DFT results

Ag32Sn7OsSe32 (space group Cm)
functional: r2SCAN+rVV10
bulk modulus: 40 GPa

CrNbI6 (space group #162)
functional: r²SCAN
bulk modulus: 7 GPa

HfTaB4 (space group #191)
functional: r²SCAN
bulk modulus: 286 GPa

Sc4Rh7Ge6 (space group #229)
functional: r²SCAN
bulk modulus: 166 GPa

InNb3O9 (space group P21/m)
functional: r2SCAN+rVV10
bulk modulus: 138 GPa

Cs2MnF8 (space group Pnma)
functional: r2SCAN+rVV10
bulk modulus: 23 GPa

Zr3NiN (space group #63)
functional: r²SCAN
bulk modulus: 164 GPa

DyZnGa (space group #194)
functional: r²SCAN
bulk modulus: 82 GPa

SrCuBi (space group P63/mmc)
functional: r²SCAN
bulk modulus: 46 GPa

K2CaPbO4 (space group #13)
functional: r2SCAN+rVV10
bulk modulus: 82 GPa

ordered Mg0.5Hg0.5Se (space group #122)
functional: r²SCAN
bulk modulus: 49 GPa

Y5AgTe4 (space group I4/m)
functional: r2SCAN+rVV10
bulk modulus: 64 GPa

ThFe3Al2 (space group #65)
functional: r²SCAN
bulk modulus: 108 GPa

NdGaSi2O7 (space group #14)
functional: r2SCAN+rVV10
bulk modulus: 165 GPa

NpTi2O6 (space group #12)
functional: r²SCAN
bulk modulus: 164 GPa

Mn3Al2Ge (space group #12)
functional: r²SCAN
bulk modulus: 104 GPa

IrPt5 (space group P-3m1)
functional: r²SCAN
bulk modulus: 288 GPa

ZrTiAs2 (space group P4/mmm)
functional: r²SCAN
bulk modulus: 113 GPa

KGdMo2O8 (space group P-1)
functional: r2SCAN+U
bulk modulus: 51 GPa

Nb8Rh23Pt (space group #123)
functional: r²SCAN
bulk modulus: 275 GPa

layered LiMoO2 (space group #166)
functional: r²SCAN
bulk modulus: 181 GPa

Ti2Sn (space group #140)
functional: r²SCAN
bulk modulus: 100 GPa

layered Li2MnO3
functional: r²SCAN
bulk modulus: 127 GPa

MgZn2S3 (space group #36)
functional: r²SCAN
bulk modulus: 71 GPa

PdAu7 (space group Fm-3m)
functional: r²SCAN
bulk modulus: 158 GPa

Ag2NiMnO4 (space group #10)
functional: r2SCAN+U
bulk modulus: 153 GPa

Ag2CdSiTe2S2 (space group #5)
functional: r2SCAN+rVV10
bulk modulus: 49 GPa

Cu3AsSe4 (space group #31)
functional: r²SCAN
bulk modulus: 68 GPa

NdMnO4 (space group #14)
functional: r²SCAN
bulk modulus: 113 GPa

In5Bi (space group #155)
functional: GGA-PBEsol
bulk modulus: 44 GPa

MgCN2 (space group #122)
functional: r2SCAN+rVV10
bulk modulus: 60 GPa

Y3RuO7 (space group #20)
functional: r²SCAN
bulk modulus: 147 GPa